Task: estimate the r²SCAN+rVV10 result for a surface Al atom (bonded to 6 Ru and 4 Al, and to Ru of the adsorbate; level with the adsorbate-free surface's top heavy atom; one of 2 alike) beside intact adsorbed (2,4-dimethylpentadienyl)(ethylcyclopentadienyl)ruthenium on bare RuAl(110) (coverage 1.00 per nm²) (remark: partly dissociated, with a bond stretched by over 18%).
Answer: shortest Al-Ru bond distance 2.51 angstrom, maximum Al–Ru bond length 2.66 angstrom, shortest Al-Al bond distance 2.90 angstrom, Al-Al bond length (max) 2.96 angstrom and bond length between surface Al and adsorbate Ru 2.57 angstrom